First-principles data

vdW-DF2 predicts that the neutral iron vacancy (next to 8 Fe, 2 Ni, 1 Pd and 1 Pt) in Fe9PtPdNi (Pm) (24-atom cell, from the pure elements) (remark: doubtful: it includes the strain energy of another functional's geometry) has a defect formation enthalpy ΔHf of 0.6 eV.
PET-OMAD-S (machine-learned potential) predicts that neutral lithium at an interstitial site in MgPb2SnTe4 (P2/m) (32-atom cell, from the pure elements) has a defect formation enthalpy ΔHf of -0.7 eV.
MS1 gives the neutral titanium vacancy in MgTiCu4 (P4/mmm) (24-atom cell, from the pure elements) (remark: doubtful: it includes the strain energy of another functional's geometry) a defect formation enthalpy ΔHf of 2.4 eV.
r2SCAN meta-GGA predicts that neutral carbon at an interstitial site in VNbMo2O10 (P4mm) (28-atom cell, from the pure elements) has a defect formation enthalpy ΔHf of 4.1 eV.
SOGGA11 predicts that the neutral silicon vacancy (site 4 of 9) in SnSi3 (P3m1) (36-atom cell, Si-rich) (remark: doubtful: it includes the strain energy of another functional's geometry) has a defect formation enthalpy ΔHf of 3.0 eV.
SevenNet-l3i5 (machine-learned potential) predicts that a neutral nickel antisite on the rhodium site (site 1 of 3) in Rh5Ni2 (I4/mmm) (35-atom cell, Ni-rich) has a defect formation enthalpy ΔHf of 0.3 eV.
DFT (PBEsol) predicts that the neutral selenium vacancy (next to 1 Cd and 3 Zn) in CdZn3Se4 (Pmm2) (32-atom cell, from the pure elements) has a defect formation enthalpy ΔHf of 3.1 eV.
DFT-LDA predicts that the neutral silver vacancy in chalcopyrite silver aluminum sulfide (I-42d) (40-atom cell, from the pure elements) (remark: doubtful: it includes the strain energy of another functional's geometry) has a defect formation enthalpy ΔHf of 1.3 eV.
PET-MAD-S 1.6 (machine-learned potential) gives a neutral germanium antisite on the nickel site (13-fold site) in dinickel germanide (P-62m) (27-atom cell, Ge-rich) a defect formation enthalpy ΔHf of 1.0 eV.
DFT-LDA predicts that the neutral indium vacancy in Cr6InSi (Pm-3) (32-atom cell, from the pure elements) (remark: doubtful: it includes the strain energy of another functional's geometry) has a defect formation enthalpy ΔHf of 2.7 eV.
mBEEF gives a neutral molybdenum antisite on the tungsten site (site 2 of 2) in TaW2MoS8 (Cm) (24-atom cell, from the pure elements) (remark: doubtful: it includes the strain energy of another functional's geometry) a defect formation enthalpy ΔHf of -0.2 eV.
optPBE-vdW gives a neutral Sr vacancy (site 1 of 2) in Sr2NiGe (R3m) (28-atom cell, from the pure elements) (remark: doubtful: it includes the strain energy of another functional's geometry) a defect formation enthalpy ΔHf of 2.0 eV.
DFT (PBEsol) predicts that a neutral iron antisite on the niobium site in barium iron niobate (P4/mmm) (40-atom cell, from the pure elements) (remark: not the ground state) has a defect formation enthalpy ΔHf of 5.6 eV.
HSE06 hybrid DFT gives the neutral thorium vacancy in Th3Sb4 (I-43d) (28-atom cell, Sb-rich) (remark: doubtful: it includes the strain energy of another functional's geometry) a defect formation enthalpy ΔHf of 2.4 eV.
PET-MAD-S 1.6 (machine-learned potential) gives a neutral tungsten antisite on the copper site (14-fold site) in WRuCu2Al6 (Amm2) (30-atom cell, from the pure elements) a defect formation enthalpy ΔHf of 0.8 eV.
r2SCAN+D4 predicts that neutral copper at an interstitial site in RaGa2SiSe6 (P1) (30-atom cell, from the pure elements) (remark: doubtful: it includes the strain energy of another functional's geometry) has a defect formation enthalpy ΔHf of 2.2 eV.
DFT (PBEsol) gives neutral carbon at an interstitial site in La3N2S (P-3m1) (24-atom cell, from the pure elements) a defect formation enthalpy ΔHf of 1.1 eV.
r2SCAN meta-GGA gives the neutral titanium vacancy in C49-titanium disilicide (30-atom cell, Ti-rich) a defect formation enthalpy ΔHf of 3.0 eV.
PET-OMat-S (machine-learned potential) predicts that the neutral cesium vacancy in CsIrS2 (P63/mmc) (32-atom cell, from the pure elements) has a defect formation enthalpy ΔHf of 0.6 eV.
PET-OMat-S (machine-learned potential) predicts that the neutral cobalt vacancy (site 1 of 2) in Ti5Co4Pd (P4/mmm) (40-atom cell, from the pure elements) has a defect formation enthalpy ΔHf of 1.3 eV.
HSE06 hybrid DFT predicts that a neutral Ir vacancy (13-fold site) in CrIr2 (P-62m) (27-atom cell, Cr-rich) (remark: doubtful: it includes the strain energy of another functional's geometry) has a defect formation enthalpy ΔHf of 3.0 eV.
HSE06 hybrid DFT gives the neutral carbon vacancy in TiCrAlC (P-6m2) (32-atom cell, from the pure elements) (remark: doubtful: it includes the strain energy of another functional's geometry) a defect formation enthalpy ΔHf of -3.0 eV.
rev-vdW-DF2 gives a neutral selenium antisite on the sulfur site in Hg4SSe2Te (I-42m) (32-atom cell, from the pure elements) a defect formation enthalpy ΔHf of 0.2 eV.
DFT (PBEsol) predicts that a neutral O interstitial in HfNb2AlC2 (P63/mmc) (48-atom cell, from the pure elements) has a defect formation enthalpy ΔHf of -2.3 eV.
r2SCAN meta-GGA predicts that the neutral ruthenium vacancy in LiSr3Ru2O9 (P-3) (45-atom cell, from the pure elements) has a defect formation enthalpy ΔHf of 8.2 eV.
r2SCAN meta-GGA gives neutral carbon at an interstitial site in SrRhNiGa2 (I-4m2) (25-atom cell, from the pure elements) a defect formation enthalpy ΔHf of 2.0 eV.
DFT (PBEsol) gives a neutral O vacancy (next to 1 Mg and 3 Zn) in MgZnO2 (P63mc) (32-atom cell, from the pure elements) a defect formation enthalpy ΔHf of 4.4 eV.
DFT-LDA predicts that a neutral antimony antisite on the germanium site (6-fold site) in Ge2Sb4STe7 (Cm) (42-atom cell, from the pure elements) (remark: doubtful: it includes the strain energy of another functional's geometry) has a defect formation enthalpy ΔHf of 0.1 eV.
HSE06 hybrid DFT predicts that a neutral iridium antisite on the aluminum site in Ta2IrAl3 (P63/mmc) (36-atom cell, from the pure elements) (remark: doubtful: it includes the strain energy of another functional's geometry) has a defect formation enthalpy ΔHf of -0.3 eV.
PET-OMAD-S (machine-learned potential) predicts that the neutral titanium vacancy (site 2 of 4) in ZrTi7N8 (Cmmm) (32-atom cell, from the pure elements) has a defect formation enthalpy ΔHf of 4.1 eV.
SevenNet-l3i5+D3(BJ) (machine-learned potential) predicts that a neutral K vacancy in CsKNiC4N4 (C2/c) (44-atom cell, from the pure elements) has a defect formation enthalpy ΔHf of 4.0 eV.
DFT-LDA gives a neutral Si vacancy (site 2 of 2) in Sn3Ge9Si2 (P1) (28-atom cell, from the pure elements) (remark: doubtful: it includes the strain energy of another functional's geometry) a defect formation enthalpy ΔHf of 1.6 eV.